Computed values

(010)-oriented monoclinic HfO₂ between (110)-oriented molybdenum electrodes with an additional 5.6 oxygen atoms per square nanometre, Hf atom (bonded to 1 H at 1.98 Å and 6 O at 2.06 to 2.29 Å; bonded to the added H; 2.7 Å into the monoclinic HfO2(010) from the electrode's outer plane) at interstitial H (1.6 Å into the monoclinic HfO2(010) from the electrode's outer plane) in a stack by PBEsol ΔSCF on r2SCAN geometries (remark: atoms' shifts narrowly missed their lab check; one small model of the interface; without the defect, a final state screened by an electron from the metal, up to 1 eV under the poorly screened one; the frozen core made Hf's shifts 21% too large in test molecules) → Hf 4f CLS vs. the same atom with the defect absent -0.22 eV, Hf 4f binding-energy shift excluding final-state screening, vs. the same atom with no defect -0.29 eV, final-state (screening) contribution to the Hf 4f binding energy shift relative to the same atom in the defect-free structure 0.07 eV
zircon-type hafnium(IV) silicate, complex formed by an O vacancy and an O vacancy, charge +2, atom: Hf with 6 O at 2.09 to 2.15 Å, 2.4 Å from the defect by HSE06 ΔSCF on r2SCAN geometries (remark: such values missed their lab check, which had only other elements; the frozen core may make Hf's shifts 10 to 20% too large) → Hf 4f core-level shift relative to the perfect crystal 0.77 eV
a-HfO₂/a-InGaZnO₄ stack, Hf atom (bonded to 6 O at 1.96 to 2.41 Å; 2.8 Å from the defect's centre; 4.6 Å into the amorphous HfO2 from the interface) at interstitial H (charge +1; 3.3 Å into the amorphous HfO2 from the interface) in a stack by r2SCAN ΔSCF on HSE06 geometries (remark: atoms' shifts narrowly missed their lab check; one small model of the interface; the frozen core made Hf's shifts 21% too large in test molecules) → Hf 4f CLS vs. the same atom with the defect absent 0.31 eV
Si(001)/SiO₂/Hf₀.₅Zr₀.₅O₂ stack, Hf atom (bonded to 5 O at 1.91 to 2.21 Å and 1 H at 2.35 Å; bonded to the added H; 2.9 Å into the amorphous Hf0.5Zr0.5O2 from the SiO2/Hf0.5Zr0.5O2 interface nearest the channel's lower face) at interstitial H (charge -1; 4.7 Å into the amorphous Hf0.5Zr0.5O2 from the SiO2/Hf0.5Zr0.5O2 interface nearest the channel's lower face) in a stack by PBEsol ΔSCF on HSE06 geometries (remark: atoms' shifts narrowly missed their lab check; one small model of the interface; without the defect, a final state kept from drawing electrons into an empty level; a final state kept from drawing electrons into an empty level; the frozen core made Hf's shifts 21% too large in test molecules) → Hf 4f CLS vs. the same atom with the defect absent -0.09 eV, Hf 4f binding-energy shift excluding final-state screening, vs. the same atom with no defect -0.03 eV, final-state (screening) contribution to the Hf 4f binding energy shift relative to the same atom in the defect-free structure -0.06 eV
orthorhombic Hf₀.₅Zr₀.₅O₂(100) slab supported on non-crystalline SiO₂, Hf atom (bonded to 5 O at 1.99 to 2.46 Å and 2 F at 2.16 to 2.26 Å; bonded to the added F; 0.7 Å into the orthorhombic Hf0.5Zr0.5O2 from the interface) at an O vacancy with added 2 F (charge 0; 0.7 Å into the orthorhombic Hf0.5Zr0.5O2 from the interface) in a stack by HSE06 ΔSCF (remark: atoms' shifts narrowly missed their lab check; one small model of the interface; the alloy is an ordered stand-in; the frozen core made Hf's shifts 21% too large in test molecules) → Hf 4f core-level shift vs. the average line in pristine orthorhombic Hf₀.₅Zr₀.₅O₂ 1.00 eV
amorphous HfO₂ layer between (001)-oriented Ti₃AlC electrodes, Hf atom (bonded to 5 O at 2.04 to 2.14 Å and 1 F at 2.28 Å; bonded to the added F; 2.9 Å into the amorphous HfO2 from the electrode's outer plane) at F on O's site (1.8 Å into the amorphous HfO2 from the electrode's outer plane) in a stack by PBEsol ΔSCF on r2SCAN geometries (remark: atoms' shifts narrowly missed their lab check; one small model of the interface; the stack's own moments are left out; without the defect, a final state screened by an electron from the metal, up to 1 eV under the poorly screened one; a final state screened by an electron from the metal, up to 1 eV under the poorly screened one; the frozen core made Hf's shifts 21% too large in test molecules) → Hf 4f CLS vs. the same atom with the defect absent 0.12 eV, Hf 4f binding-energy shift excluding final-state screening, vs. the same atom with no defect 0.34 eV, final-state (screening) contribution to the Hf 4f binding energy shift relative to the same atom in the defect-free structure -0.22 eV
a-HfO₂/a-InGaZn₄O₇ stack, Hf atom (bonded to 6 O at 2.01 to 2.24 Å; 2.5 Å from the defect's centre; 4.3 Å into the amorphous HfO2 from the interface) at an O vacancy (charge +2; 3.1 Å into the amorphous HfO2 from the interface) in a stack by PBEsol ΔSCF on HSE06 geometries (remark: atoms' shifts narrowly missed their lab check; one small model of the interface; includes a wider rearrangement of the stack; the frozen core made Hf's shifts 21% too large in test molecules) → Hf 4f CLS vs. the same atom with the defect absent -0.12 eV, Hf 4f binding-energy shift excluding final-state screening, vs. the same atom with no defect -0.17 eV, final-state (screening) contribution to the Hf 4f binding energy shift relative to the same atom in the defect-free structure 0.05 eV
monoclinic hafnium(IV) oxide in P2₁/c, monoclinic, complex formed by a La atom occupying a Hf lattice site and a H interstitial, charge -2, atom: Hf with 7 O at 1.98 to 2.33 Å and 1 H at 2.10 Å, 2.1 Å from the defect by PBEsol ΔSCF on r2SCAN geometries (remark: such values missed their lab check, which had only other elements; the frozen core may make Hf's shifts 10 to 20% too large) → Hf 4f core-level shift relative to the perfect crystal -0.67 eV
amorphous HfO2 on amorphous In3GaZn2O8, Hf atom (bonded to 6 O at 1.98 to 2.30 Å; 3.4 Å from the defect's centre; at the interface) at an O vacancy with added 2 H (charge +4; 0.7 Å into the amorphous HfO2 from the interface) in a stack by r2SCAN ΔSCF on HSE06 geometries (remark: atoms' shifts narrowly missed their lab check; one small model of the interface; includes a wider rearrangement of the stack; the passivant doesn't stay bonded at the defect; the frozen core made Hf's shifts 21% too large in test molecules) → Hf 4f CLS vs. the same atom with the defect absent 0.65 eV